lanthanum copper oxide LaCuO₃ (R-3c, no. 167), Bi substitutional on Cu (Bi_{Cu}), 1/8 substitution
functional: r²SCAN
cell length a: 5.573 Å
c-axis length: 13.38 Å
average bond length at the dopant site (6 nearest neighbors): 2.085 Å
change in cell volume per atom: 4.682 %

tungsten rhenium sulfide WReS₄, Se substitutional on S (Se_{S}) (site 3 of 4) in a sheet, 1/24 substitution
functional: r²SCAN
cell length a: 6.468 Å
unit cell dimension b: 6.467 Å
thickness excluding van der Waals radii: 3.545 Å
average bond length at the dopant site (3 nearest neighbors): 2.578 Å
per-atom area change ΔA/A_0: 0.383 %

barium calcium silver sulfide Ba₂CaAg₂S₄ (C2/m, no. 12)
functional: PBEsol
cell length a: 15.09 Å
unit cell dimension b: 4.045 Å
c-axis length: 7.414 Å

B2 PdAl, Pt substitutional on Al (Pt_{Al}), 12.5% Pt doping
functional: r²SCAN
cell length a: 3.061 Å
average bond length at the dopant site (8 nearest neighbors): 2.727 Å
change in cell volume per atom: 0.904 %

cadmium mercury zinc sulfide CdHgZnS₃ (Pmm2, no. 25)
functional: r²SCAN
cell length a: 4.022 Å
unit cell dimension b: 12.15 Å
c-axis length: 5.759 Å

intermetallic NiZn₂Al₆ (P31m, no. 157)
functional: r²SCAN
cell length a: 6.907 Å
c-axis length: 3.262 Å

Y₈Sb₃Te₄ (C2/m, no. 12), As substitutional on Sb (As_{Sb}) (site 1 of 2), 1/6 substitution
functional: r²SCAN
cell length a: 12.17 Å
unit cell dimension b: 12.20 Å
c-axis length: 8.601 Å
average bond length at the dopant site (6 nearest neighbors): 2.880 Å
change in cell volume per atom: -1.175 %

In4Al3As4Sb3 (Cm), Si substituting for Al (next to 3 As and 1 Sb), 1 in 9
functional: r²SCAN
cell length a: 7.514 Å
unit cell dimension b: 4.339 Å
c-axis length: 24.89 Å
change in cell volume per atom: 0.068 %

yttrium scandium oxide Y₃ScO₆ (R-3, no. 148), As substitutional on Sc (As_{Sc}) (site 1 of 2), 1/4 substitution
functional: HSE06
cell length a: 9.439 Å
c-axis length: 10.95 Å
average bond length at the dopant site (6 nearest neighbors): 2.135 Å
change in cell volume per atom: 0.361 %

palladium sulfide Pd₃S (Cmcm, no. 63)
functional: r²SCAN
cell length a: 7.360 Å
unit cell dimension b: 5.351 Å
c-axis length: 6.410 Å

zincblende ZnSe, Pt substitutional on Zn (Pt_{Zn}), 1/16 substitution
functional: r²SCAN
cell length a: 5.671 Å
average bond length at the dopant site (4 nearest neighbors): 2.494 Å
change in cell volume per atom: 0.309 %

intermetallic MnAl₃ (P4₂/mnm, no. 136)
functional: r²SCAN
cell length a: 6.222 Å
c-axis length: 6.609 Å
crystallographic density D_x: 3.527 g/cm3
average nearest-neighbor distance: 2.411 Å
shortest nearest-neighbor distance: 2.405 Å
experiment: MnAl3 (phase not stated): density = 3.896 g/cm³ (X-ray)

molybdenum vanadium telluride Mo₃VTe₈ (P-6m2, no. 187), Sb substitutional on Te (Sb_{Te}) (site 3 of 4), 1/24 substitution
functional: r2SCAN+rVV10
cell length a: 3.563 Å
c-axis length: 27.89 Å
average bond length at the dopant site (3 nearest neighbors): 2.730 Å
change in cell volume per atom: -0.911 %

ordered Ta₀.₅Nb₀.₅C (P-1, no. 2)
functional: r²SCAN
cell length a: 3.163 Å
unit cell dimension b: 5.476 Å
c-axis length: 10.48 Å

MgGaAlSe₂Te₂ (P1, no. 1), S substitutional on Se (S_{Se}) (site 2 of 2), 25% S doping
functional: HSE06
cell length a: 5.942 Å
unit cell dimension b: 6.051 Å
c-axis length: 6.904 Å
average bond length at the dopant site (3 nearest neighbors): 2.362 Å
change in cell volume per atom: -1.468 %

YTaO4 (Pmn21)
functional: HSE06
cell length a: 3.545 Å
unit cell dimension b: 7.911 Å
c-axis length: 5.460 Å